First-principles data

- Mn₆PtPd [No. 225]: r²SCAN (remark: doubtful) formation energy per atom -0.19 eV/atom
- HgIn4P4Te [R3m]: MACE-MPA-0 (machine-learned potential) (remark: without LO-TO splitting) highest optical phonon frequency at Γ 322 cm^-1
- Eu2Zn2GeSn [P-6m2]: PBEsol+SOC DOS near EF (about ±0.2 eV) 1.505 states/eV per atom, highest spin moment of any atom 6.498 μ_B, maximum absolute m_orb over all atomic sites 0.384 μ_B
- Fe₃Ni₂ [No. 123], +1.6% strain applied along the [100] axis: HSE06 (remark: doubtful: the cells may be in different spin or electronic states, so their differences needn't come from the stated change) magnetic moment per atom 2.12 μB/atom; vs measured: unstrained Fe0.6Ni0.4 (alloy, Fm-3m): saturation moment per atom 1.82 μB